Simulation summary

wurtzite AlN, Pt-on-Al substitution, total magnetic moment 1 μB for q = +2 and 2 μB for q = +1 | DD-r2SCAN (remark: such values missed their lab check) | 0 K emission peak width (FWHM) for capture of a CBM electron by the +2 charge state: 0.51 eV
interstitial Zn in amorphous Hf41Si11N48, largest-void insertion with ionic relaxation, mean of the per-site values | PBEsol on r2SCAN geometries (remark: the same calculation in r2SCAN missed its lab check; a learned potential made the glass; some hops don't start from their lowest state; other atoms move most in some hops; single hops understate the barrier to diffusion) | minimum single-hop barrier: 0.99 eV | solution energy at the easiest hop's saddle against bulk Zn: 1.57 eV
aqueous conversion of [Ru(C2H3O2)(OH)3(H2O)2] (octahedral, triplet, ligand bound by 1 carboxyl O) to [Ru(C2H3O2)(OH)3(H2O)] (trigonal bipyramidal, singlet, ligand bound by 1 carboxyl O), balanced by liquid water; ligand, in any protonation state: acetate | ωB97M-V/SMD//B3LYP-D4 with no outer waters (remark: not checked against measurements) | ΔG° at 25 °C: -12.1 kJ/mol
HfZrO4 in Pc, Mg-H pair (Mg_Hf–H_i), polar orthorhombic phase, Hf and Zr in alternate (001) planes, charge 0, spin 1/2, about C1 symmetry, nucleus: H with 1 O at 0.98 Å, 1 Mg at 2.14 Å and 1 Zr at 2.54 Å, part of the defect, 2.98 Å from the atom with the most spin | HSE06 (remark: this charge is never the stable one) | weakest principal component of the ¹H hyperfine interaction: -2.16 MHz | middle principal ¹H HFC value by magnitude: -3.05 MHz | strongest principal component of the ¹H hyperfine interaction: 4.46 MHz
a-InGaZnO (In:Ga:Zn = 2:3:1), O atom (neighbours Ga at 1.85 Å (which has 4 O), Ga at 1.86 Å (4 O), Zn at 2.01 Å (4 O)), defect-free quenched configuration #5, spectral broadening 1 eV, measured ZnO peak used as the energy calibration standard | r2SCAN with half a core hole (remark: such values missed their lab check; a learned potential made the glass) | O K-edge absorption onset at a cross section of 0.25 Mb: 532.55 eV | absorption-weighted mean photon energy ⟨E⟩ at the O K edge from 528 to 548 eV: 539.14 eV | energy position of peak 1 of 3 in the O K-edge X-ray absorption near-edge structure: 535.8 eV | energy position of oxygen K-edge XANES peak 2 of 3: 537.4 eV | E_peak (O K-edge absorption, peak 3 of 3): 547.0 eV
baddeleyite-type HfO2, Ba-S pair (Ba_Hf–S_O), charge -1, spin 1/2, on the O site with 3 Hf at a mean 2.08 Å, about C1 symmetry, nucleus: Ba with 6 O at 2.36 to 2.61 Å and 1 S at 2.97 Å, part of the defect, 2.97 Å from the atom with the most spin | HSE06 (remark: this charge is never the stable one) | quadrupole coupling constant eQV_zz/h of ¹³⁷Ba: 107 MHz | nuclear quadrupole coupling asymmetry η: 0.28 | site spin magnetisation (Voronoi-cell integration): 0.025 electrons | net s-electron spin within the atom's projector augmented-wave sphere: 0.001 electrons | p-projected spin magnetization within the atom's PAW sphere: 0.010 electrons | atomic d spin population ρd (PAW sphere): 0.010 electrons
missing O atom near the interface of an Al2SiO5 film on GaN(0001), 4.0 Å into a-Al2SiO5, interface 1 = Ga-face (0001) GaN in contact with Al2SiO5, site bonded to 2 Al + 1 Si | HISS (remark: one site in one model; a nearby site is lower; a lower state of another sort isn't counted; includes a wider rearrangement of the stack; a lower structure may be missing; the same calculation in HSE06 missed its lab check) | U_eff (q = +1): -1.37 eV
Ga/Lu co-doped rocksalt AlN with 4.17% Ga and 4.17% Lu on the cation sites, unstressed, disorder represented by a single Al44Ga2Lu2N48 quasirandom cell | r2SCAN+rVV10 | effective coordination number of aluminum: 5.9 | average bond length of Al: 2.030 Å | effective coordination number of lutetium: 6.0 | average bond length of Lu: 2.180 Å | effective coordination number of gallium: 6.0 | average bond length of Ga: 2.077 Å
N diffusion along the coincidence interface of Cu(111) with bcc Ta(110), matched at 14:10 surface cells, rotated by 10.2°, Ta strained by 3.1% and -2.7% | RPBE (remark: the same calculation in r2SCAN missed its lab check; an idealized interface; the defect probably lies lower away from the interface) | energy change on segregation from the lowest-energy site in bulk Cu (negative if energetically favourable): -4.33 eV
α-cristobalite SiO2(101) surface with 4.9 single silanol groups per nm², C atom (in C6H18N3Ta; bonded to 3 H and N; one of 6 alike) of the adsorbed product of the step O-Ta(NMe2)4* + H → O-Ta(NMe2)3* + HNMe2 (earlier: Ta(NMe2)5 binds at O-H and loses NMe2 as HNMe2), adsorption density 0.61 nm⁻² | PBEsol ΔSCF on r2SCAN+rVV10 geometries (remark: not checked against measurements; the product may have lower forms) | core-level C 1s binding-energy shift relative to C bonded to 3 H and N in gaseous Ta(NMe2)5: 0.39 eV
diamond cubic Si in Fd-3m, Te on Si's site next to a vacancy of Si, in its lowest form at each charge | DD-r2SCAN (remark: the spin is unsure) | defect relaxation volume for q = 0: -2.9 Å³ | biaxial strain coefficient of the formation energy, (001) plane, tensile strain positive, charge state q = 0: 23 meV/% | lowest slope of formation energy vs. tensile strain among defect orientations, uniaxial stress along [110], charge 0: -11 meV/% | highest slope of formation energy vs. tensile strain among defect orientations, uniaxial stress along [110], charge 0: 32 meV/%
clean (001) face of TiSi2 in the C54 structure, C atom (in C6H18HfN3; bonded to 3 H and N; C-N 1.47 Å; one of 5 alike) of reacted HfCp(NMe2)3 (split into C6H18HfN3 (on Si and Ti) and C5H5 (on Ti)), adsorption density 0.64 nm⁻² | r2SCAN on r2SCAN+rVV10 geometries (remark: the thin slab distorts; the surface is metastable, as it has a lower form; other products may be lower) | Q_Bader of C (ground state): 0.31 e | Bader charge on C in the core-hole state, including the charge of the hole: -0.83 e | adsorbate's uptake of Bader electrons in response to core ionisation (overstates the charge transfer): 0.57 | spread of the C 1s initial-state shifts across like atoms (highest minus lowest): 0.27 eV
F-covered Rh(100) at a coverage of 20.9 F atoms/nm², starting from the clean surface, reaction HF(g) → F(surface) + 1/2 H2(g), surface area of 1.15 nm² per cell | RPBE//r2SCAN+rVV10 (remark: r2SCAN+rVV10 missed its lab check; a rebuilt layer, which a real surface needn't reach; its electronic state is in doubt; r2SCAN+rVV10's magnetism here may be an artefact) | mean differential reaction energy over the range from zero to this coverage: 0.74 eV
amorphous In-Ga oxide (In:Ga = 3:1), In atom (with a share of the trapped electrons; neighbours O at 2.07, 2.22, 2.23 and 2.34 Å; H at 1.70 Å; nearest metal Ga at 2.88 Å; 1.7 Å from the defect) at an O vacancy with one H 2.3 Å away (charge -1; as H on metal; the missing O was bonded to 4 In; the metals nearest to the vacant site are Ga at 1.6 Å, In at 2.2 Å, In at 2.3 Å, In at 2.6 Å and In at 3.7 Å) | HSE06 ΔSCF on r2SCAN geometries (remark: not checked against measurements; a learned potential made the glass; it may ionize in a larger cell; metals trap two of the electrons, and in HSE06 such forms are almost never as stable as charge +1; without the cell's charged background, about 0.2 eV higher per unit of positive charge) | In 3d chemical shift in binding energy, referenced to the average of all In sites in the defect-free film: 0.25 eV
threefold-coordinated Si with two O and one Si neighbours and an unpaired dangling bond, near the SiO2/Si(111) interface, 1.4 Å into the amorphous SiO2 from interface 1, total charge 0, reaction: Si• + HCl → Si-Cl + H | r2SCAN+rVV10 + transition-state theory with a kT/h prefactor (remark: one path at one site in one model; the released atom ends up bonded, not free; more than one step, with one saddle converged; not checked against measurements) | log10 of the ZPE-corrected reverse rate constant in s⁻¹ at 125 °C: -3.7 | log10 of the ZPE-corrected reverse rate constant in s⁻¹ at 400 °C: 3.3
ZnInGaO4 in R3m, As-on-O substitution, ordered model, O site with 1 Ga and 3 Zn neighbors, q = -1, defect density 1e20 cm⁻³, without phonon-carrier scattering, isotropic average | r2SCAN + T-matrix and Boltzmann transport (remark: this method missed its lab check on dopants that give free carriers; the defect's scattering is probably a little low; the change in the bonds probably reaches beyond the atoms calculated; the real, disordered material conducts heat much less well) | phonon thermal conductivity at 200 K: 26.6 W m⁻¹ K⁻¹ | phonon thermal conductivity at 400 K: 12.8 W m⁻¹ K⁻¹ | phonon thermal conductivity at 600 K: 8.57 W m⁻¹ K⁻¹
zinc blende SiGe in F-43m, Ag-on-Si substitution, an ordered alloy, charge -1, spin 1, about C3v symmetry, nucleus: Si with 4 Ge at 2.39 to 2.41 Å, 3.9 Å from the atom with the most spin, mean of 6 alike | r2SCAN on HSE06 geometries (remark: the ground state is unsure) | site spin magnetisation (Voronoi-cell integration): 0.038 electrons
atomistic model 2 of the all-amorphous SiO2-on-InGaZnO4 stack, added N atom (bonded to 1 Ga at 1.91 Å, 2 Zn at 1.93 to 2.02 Å and 1 In at 2.09 Å; 2.2 Å into the amorphous InGaZnO4 from the interface) at an O vacancy with 2 N in place of 2 O beside it (charge 0; 1.3 Å into the amorphous InGaZnO4 from the interface) in a stack | r2SCAN ΔSCF on HSE06 geometries (remark: atoms' shifts narrowly missed their lab check; one small model of the interface; includes a wider rearrangement of the stack; atoms move off their sites) | N 1s core-electron binding energy (CEBE) relative to Ev of amorphous InGaZnO4, after one-point calibration to experiment: 395.21 eV
the reaction SiH2Br2* → SiHBr2* + H* on Sc/Si-terminated ScSi(010) (axes c < a < b) | rev-vdW-DF2 (remark: this method missed its lab check; an adsorbate has partly split; it probably has a faster way to split; further bonds break past the saddle; the top lies below the separated reactants or products) | activation barrier relative to the adsorbed reactant: 0.58 eV
single Fe atom adsorbed on 4H-SiC(0001) whose top-layer Si atoms each carry one H | HSE06//r2SCAN+rVV10 (remark: the same calculation in r2SCAN+rVV10 missed its lab check on barriers) | adatom migration barrier for hopping in the most favourable direction: 0.637 eV
Mo-doped rutile GeO2 (P42/mnm) with 2.08% of the Ge sites substituted (7.5×10²⁰ cm⁻³), periodic neutral impurities, r2SCAN lattice of the undoped host, spin-orbit coupling neglected | r2SCAN (remark: not checked against measurements) | doping-induced valence band edge shift (aligned at the host cores): -0.010 eV | retained spectral weight at the valence band maximum (VBM): 100 % | Mo contribution to the valence band maximum: 0.0 % | exchange splitting of the valence band maximum (minority minus majority spin): 0.005 eV | conduction-band shift ΔEc relative to the undoped crystal, aligned at the host cores: 0.096 eV | Bloch character retained by the conduction band edge: 97 %
gaseous ZrCl3(NiPr2)⁻, doublet, anion of: trichloro(diisopropylamido)zirconium | ωB97X-D3(BJ) | summed Hirshfeld spin population over the diisopropylamido ligand atoms: 0.07
beta-Ga2O3 in C2/m, Sr on Ga's site, on the Ga site with 6 O neighbours at a mean 2.00 Å, net spin 1 μB at charge +2 and 2 μB at charge +1 | DD-r2SCAN (remark: the same atoms are lower as another defect; the spin is unsure; may be a broken-symmetry spin state; such values missed their lab check) | photon energy of vertical emission on electron capture at charge +2, if radiative: 3.23 eV
aqueous-phase acidic hydrolysis of the silicon–nitrogen bond by H3O⁺ in silicon nitride modeled as the Si(NH2)3-NH2 cluster, no additional explicit waters, 1 M etchant, associative pathway | PBE0-D3(BJ)/SMD//B3LYP-D4 (remark: this method missed its lab check; the change with temperature is unreliable; with so few waters the barrier may be far off; ωB97M-V's Si-N barriers are far below those from measured etch rates) | log10 of the per-bond transition state theory rate in s⁻¹ at 80 °C in 1 M etchant: 3.8 | log10 of the per-bond transition state theory rate in s⁻¹ at 160 °C in 1 M etchant: 5.1